LuTiGe (space group P4/nmm)
functional: r2SCAN
reflectivity for light of wavelength 450 nm: 53 %
reflectivity for light of wavelength 550 nm: 49 %
reflectivity for light of wavelength 633 nm: 43 %
reflectivity for light of wavelength 650 nm: 42 %

GaLiO4Si (space group R3)
functional: r²SCAN with spin–orbit coupling
SOC-induced valence-band spin splitting: 1 meV
energy separation of the spin-split conduction bands: 0.00 meV

Al3CaZn2 (space group P6/mmm)
functional: r2SCAN
ε″ (interband, 3 eV): 14
ε″ (interband, 5 eV): 3.6

Ba3Ga4Si2 (space group C2/m)
functional: r2SCAN
remark: metallic, and in good metals electrons carry most of the heat
electronic part of the thermal conductivity at 300 K derived from the electrical resistivity via the W–F law: 5.5 W/mK
K/μ: 1.23
longitudinal acoustic velocity: 4.52 km s⁻¹
transverse speed of sound: 2.82 km s⁻¹
mean sound speed: 3.11 km s⁻¹
Debye temperature (ΘD): 307 K
theoretical minimum κL: 0.62 W/mK

As2BiSb3Sc6 (space group C2/m)
functional: r2SCAN
density of electronic states at εF: 0.16 per eV per atom

CoLaSi2 (space group R-3m)
functional: r2SCAN
remark: metallic, and in good metals electrons carry most of the heat
K/μ: 1.94
longitudinal acoustic velocity: 5.92 km s⁻¹
transverse speed of sound: 3.27 km s⁻¹
mean sound speed: 3.65 km s⁻¹
Debye temperature (ΘD): 415 K
theoretical minimum κL: 1.0 W/mK

AlCo2Ir2Mn2Si (space group P-4m2)
functional: r2SCAN
density of electronic states at εF: 0.33 per eV per atom

Fr2GeP2 (space group Ibam)
functional: r²SCAN+rVV10
electron density-of-states effective mass: 1.9 m_0
effective density of states in the conduction band at 300 K: 6.7e+19 per cm³
E_CB2 − E_CB1: 0.06 eV
effective mass (holes): 1.1 m_0
valence band DOS mass: 1.1 m_0
effective density of states in the valence band at 300 K: 3.1e+19 per cm³